Computed values

- FeLa3MnS7 (P6_3, no. 173): r²SCAN and HSE06 max. polar LO freq. 394 1/cm